Computed values

* the gas-phase dissociative electron attachment e⁻ + GaCl2 → GaCl + Cl⁻: r2SCAN-D4//ωB97X-D3(BJ) (remark: not checked against measurements) thermochemical threshold Eth(0 K) -1.33 eV
* the gas-phase ion-pair formation e⁻ + ZnMe(OEt) → ZnMe⁻ + OEt⁺ (rearranged) + e⁻: r2SCAN-D4//ωB97X-D3(BJ) (remark: not checked against measurements) thermochemical threshold Eth(0 K) 9.24 eV
* the gas-phase dissociative electron attachment e⁻ + SiCl(OH)3 → SiCl(OH)2⁻ + OH: r2SCAN-D4//ωB97X-D3(BJ) (remark: not checked against measurements) thermochemical threshold Eth(0 K) 3.72 eV
* gas-phase electron-impact dissociative ionization Se(SH) + e⁻ → SH⁺ + Se + 2e⁻: r2SCAN-D4//ωB97X-D3(BJ) (remark: not checked against measurements) thermochemical threshold Eth(0 K) 13.23 eV
* the gas-phase dissociative electron attachment e⁻ + AlMePh → AlPh + CH3⁻: B2GP-PLYP-D3(BJ)//ωB97X-D3(BJ) (remark: not checked against measurements) thermochemical threshold Eth(0 K) 1.89 eV
* gas-phase dissociative ionization e⁻ + disilazane → SiH3NH⁺ (rearranged) + SiH3 + 2 e⁻: PBE0-D3(BJ)//ωB97X-D3(BJ) (remark: not checked against measurements) thermochemical threshold Eth(0 K) 10.33 eV
* gas-phase ion-pair formation e⁻ + ZrMeF → ZrF⁺ + CH3⁻ + e⁻: CCSD(T)//ωB97X-D3(BJ) (remark: not checked against measurements; a ground state's spin is unsure) thermochemical threshold Eth(0 K) 9.60 eV
* the gas-phase ion-pair formation e⁻ + CH2Cl2 → CH2Cl⁺ + Cl⁻ + e⁻: PBE0-D3(BJ)//ωB97X-D3(BJ) (remark: not checked against measurements) thermochemical threshold Eth(0 K) 8.63 eV
* gas-phase dissociative electron attachment e⁻ + SiH3Et → SiH2Et + H⁻: B2GP-PLYP-D3(BJ)//ωB97X-D3(BJ) (remark: not checked against measurements) thermochemical threshold Eth(0 K) 3.34 eV
* process e⁻ + SnCl₂(AsH₃) → SnCl₂⁻ + AsH₃ (DEA, gas phase): B2GP-PLYP-D3(BJ)//ωB97X-D3(BJ) (remark: not checked against measurements) thermochemical threshold Eth(0 K) -1.14 eV
* the gas-phase dissociative electron attachment e⁻ + TiFCl3 → TiCl3⁻ + F: PBE0-D3(BJ)//ωB97X-D3(BJ) (remark: not checked against measurements) thermochemical threshold Eth(0 K) 3.29 eV
* gas-phase dissociative ionization e⁻ + RhMe(CO)4 → Rh(CO)4⁺ + CH3 + 2 e⁻: PBE0-D3(BJ)//ωB97X-D3(BJ) (remark: not checked against measurements) thermochemical threshold Eth(0 K) 8.61 eV
* dissociative attachment process e + GaHF → H⁻ + GaF in the gas phase: B2GP-PLYP-D3(BJ)//ωB97X-D3(BJ) (remark: not checked against measurements) thermochemical threshold Eth(0 K) 0.28 eV
* gas-phase dissociative ionization e⁻ + InMe2(SiMe3) → InMe2⁺ + SiMe3 + 2 e⁻: ωB97M-V//ωB97X-D3(BJ) (remark: not checked against measurements) thermochemical threshold Eth(0 K) 8.53 eV
* the gas-phase dissociative ionization e⁻ + SiO2 → SiO + O⁺ + 2 e⁻: B2GP-PLYP-D3(BJ)//ωB97X-D3(BJ) (remark: not checked against measurements) thermochemical threshold Eth(0 K) 18.01 eV
* dissociative electron ionisation of an isolated SeOCl₂ molecule into SeCl₂⁺, atomic oxygen and 2 outgoing electrons: r2SCAN-D4//ωB97X-D3(BJ) (remark: not checked against measurements) thermochemical threshold Eth(0 K) 13.02 eV
* gas-phase ion-pair formation e⁻ + ZrCp2 → ZrCp⁺ + Cp⁻ + e⁻: r2SCAN-D4//ωB97X-D3(BJ) (remark: not checked against measurements) thermochemical threshold Eth(0 K) 8.42 eV
* the gas-phase dissociative electron attachment e⁻ + GeBrI2 → GeI2 + Br⁻: r2SCAN-D4//ωB97X-D3(BJ) (remark: not checked against measurements) thermochemical threshold Eth(0 K) -1.46 eV
* dissociative electron attachment to gas-phase NbO₂F yielding NbO₂⁻ + F: CCSD(T)//ωB97X-D3(BJ) (remark: not checked against measurements; some of this molecule's thresholds have a large triples correction) thermochemical threshold Eth(0 K) 4.20 eV
* dissociative electron attachment to gas-phase BCl₃(AsH₃) yielding BCl₂(AsH₃)⁻ + Cl: ωB97M-V//ωB97X-D3(BJ) (remark: not checked against measurements) thermochemical threshold Eth(0 K) 3.43 eV
* the gas-phase dissociative electron attachment e⁻ + ZrCl2(OH) → ZrCl2⁻ + OH: r2SCAN-D4//ωB97X-D3(BJ) (remark: not checked against measurements) thermochemical threshold Eth(0 K) 4.26 eV
* gas-phase dissociative ionization e⁻ + RuCpEt(CO) → RuCpEt + CO⁺ + 2 e⁻: ωB97M-V//ωB97X-D3(BJ) (remark: not checked against measurements) thermochemical threshold Eth(0 K) 16.27 eV
* gas-phase dissociative ionization e⁻ + AsH2(OSiMe3) → AsH2 + OSiMe3⁺ (rearranged) + 2 e⁻: r2SCAN-D4//ωB97X-D3(BJ) (remark: not checked against measurements) thermochemical threshold Eth(0 K) 9.35 eV
* dissociative electron ionisation of an isolated MnO₃Cl molecule into MnO₂Cl⁺, atomic oxygen and 2 outgoing electrons: r2SCAN-D4//ωB97X-D3(BJ) (remark: not checked against measurements; the double hybrid and the other functionals disagree) thermochemical threshold Eth(0 K) 14.57 eV
* gas-phase dissociative electron attachment e⁻ + Zr(OtBu)3 → Zr(OtBu)2 + OtBu⁻: r2SCAN-D4//ωB97X-D3(BJ) (remark: not checked against measurements) thermochemical threshold Eth(0 K) 3.46 eV
* gas-phase electron-impact dissociative ionization AuCl + e⁻ → Cl⁺ + Au + 2e⁻: CCSD(T)//ωB97X-D3(BJ) (remark: not checked against measurements) thermochemical threshold Eth(0 K) 15.78 eV
* EI fragmentation Mo(CO)₂(NH₃) + e⁻ → [NH₃]⁺ + Mo(CO)₂ + 2e⁻ (gas phase): PBE0-D3(BJ)//ωB97X-D3(BJ) (remark: not checked against measurements; a ground state's spin is unsure) thermochemical threshold Eth(0 K) 11.25 eV
* gas-phase dissociative electron attachment e⁻ + RhMe2 → RhMe⁻ + CH3: ωB97M-V//ωB97X-D3(BJ) (remark: not checked against measurements) thermochemical threshold Eth(0 K) 1.52 eV
* the gas-phase ion-pair formation e⁻ + GeMe2Br2 → GeMeBr2⁻ + CH3⁺ + e⁻: CCSD(T)//ωB97X-D3(BJ) (remark: not checked against measurements) thermochemical threshold Eth(0 K) 10.14 eV
* electron-induced loss of a singly charged hydrogen cation from gas-phase CF₃CH₂CF₃ leaving neutral CF₃CHCF₃ and 2 free electrons, parent molecule: 1,1,1,3,3,3-hexafluoropropane: r2SCAN-D4//ωB97X-D3(BJ) thermochemical threshold Eth(0 K) 17.84 eV
* gas-phase dissociative ionization e⁻ + BMe2(NH3) → BMe(NH3) + CH3⁺ + 2 e⁻: CCSD(T)//ωB97X-D3(BJ) (remark: not checked against measurements) thermochemical threshold Eth(0 K) 13.40 eV
* gas-phase dissociative electron attachment e⁻ + ZrCl2(OEt) → ZrCl2 + OEt⁻: ωB97M-V//ωB97X-D3(BJ) (remark: not checked against measurements) thermochemical threshold Eth(0 K) 3.68 eV